orthorhombic Nb6WFe [Amm2, orthorhombic] | r2SCAN | volume 17 Å³ per atom
hexagonal Hf3TiP4 [P-6m2, hexagonal], ordering with P-6m2 symmetry, 0% of pairs unlike | TM | density of states within about 0.4 eV of the Fermi level 0.313 states/eV per atom